Simulation summary

1. NiO2 (space group P6_3mc), ε_biax = +0.75% in the (0001) plane: r2SCAN+D3(BJ) (remark: without LO-TO splitting) highest optical phonon frequency at Γ 685 cm-1
2. GeSiC2 (space group P-4m2), +1.2% biaxial strain in the (001) plane: r2SCAN+D3(BJ) V/N 11.2 Å3/atom
3. GaPt6Hf (space group P4/mmm): MS0 electronic density of states near the Fermi level (within about 0.2 eV) 0.499 states/eV per atom
4. Al2AgO3Cl (space group Cm): DFT (PBEsol) bulk modulus 71 GPa
5. YNiB2 (space group Amm2), +1.5% uniaxial strain along [100]: CHGNet 0.3.0 (machine-learned potential) V/N 13.8 Å3/atom
6. Al3La2Ge (space group P-6m2): hybrid DFT (HSE06) electronic density of states near the Fermi level (within about 0.2 eV) 0.356 states/eV per atom
7. Au3Pt2Ba (space group Cmmm): DFT (r2SCAN) enthalpy of formation -0.57 eV per atom
8. D022 Ni3Ta, ε_biax = -3.6% in the (001) plane: r2SCAN+SOC calculated Eg 0.00 eV
9. SnAlMn (space group Pnma), ε_biax = -0.8% in the (001) plane: PET-OMat-S (machine-learned potential) lowest optical phonon frequency at Γ (imaginary shown as negative) 85.40 cm-1
10. In5Sb3Te3 (space group Pmm2): DFT (PBEsol) (remark: without LO-TO splitting) highest optical phonon frequency at Γ 183 cm-1
11. cubic BaF2, ε_biax = +1.6% in the (110) plane: DFT (r2SCAN) lowest optical phonon frequency at Γ (imaginary shown as negative) 170.9 cm-1, average κL at 300 K 6.014 W/(m K), average lattice thermal conductivity of the isotopically pure crystal at 300 K 6.027 W/(m K) [experiment: unstrained BaF2 (cubic, Fm-3m): thermal conductivity 11.7 W/(m K) (286 K)]
12. Ga4Ti2La (space group I4/mmm): DFT (PBEsol) enthalpy of formation -0.53 eV per atom
13. AlNaS2 (space group P-3m1): DFT (r2SCAN) me* 0.49 mₑ
14. CuTlSe2 (space group I-42d): PET-OMAD-S (machine-learned potential) elastic stiffness c44 26.81 GPa, highest Gamma-point phonon wavenumber of the calculated cell 201.0 cm-1, Poisson's ratio (Hill) 0.352, longitudinal acoustic velocity (polycrystalline average) 3.352 km s⁻¹, speed of sound (shear waves, polycrystal) 1.600 km s⁻¹, Debye temperature (elastic) 183.0 K
15. Al2GaN3 (space group Imm2): DFT (PBEsol) lowest optical phonon frequency at Γ (imaginary shown as negative) 211.2 cm-1, average κL at 300 K 104.5 W/(m K), average lattice thermal conductivity of the isotopically pure crystal at 300 K 109.4 W/(m K)
16. Pb2SiGe3 (space group Cm), under 2 GPa: DFT (r2SCAN) lowest optical phonon frequency at Γ (imaginary shown as negative) 39.21 cm-1